Within r2SCAN+rVV10, the reaction PH3 → PH2* + H* (with the H going to the surface's O, opening one of the surface's Si-O bonds) on amorphous SiO2 surface bearing 4.1 OH groups per nm² (in-plane cell area 1.45 nm²) (remark: one patch of a glass that a learned potential made; the slab has a lower form) is found to have a length of the H-O bond created by the reaction, measured in the product of 0.96 Å and a length of the P-Si bond created by the reaction, measured in the product of 2.23 Å.